Computed values

## amorphous In-Ga-Zn oxide (In:Ga:Zn = 1:4:1), O atom (neighbours Ga at 1.86 Å (which has 4 O), In at 2.05 Å (5 O), In at 2.16 Å (5 O)), defect-free, quenched sample 7, 1 eV broadening, energy scale calibrated to ZnO's measured peak
r2SCAN with half a core hole results
remark: such values missed their lab check; a learned potential made the glass
onset of the O K-edge absorption (where the cross-section reaches 0.25 Mb): 531.73 eV
centroid of the O K-edge absorption (over 528 to 548 eV): 538.75 eV
peak energy of the O K-edge absorption (1st of 4 peaks): 532.9 eV
peak energy of the O K-edge absorption (2nd of 4 peaks): 535.1 eV
peak energy of the O K-edge absorption (3rd of 4 peaks): 536.7 eV
peak energy of the O K-edge absorption (4th of 4 peaks): 546.6 eV